Computed values

- MnPO$_4$ (manganese(III) orthophosphate) [I$\bar{4}$]: r2SCAN+U largest atomic magnetic moment 3.27 μ_B, saturation magnetic polarisation J$_s$ 0.00 T, E(lowest non-FM order) − E(FM) -1.3 meV per magnetic atom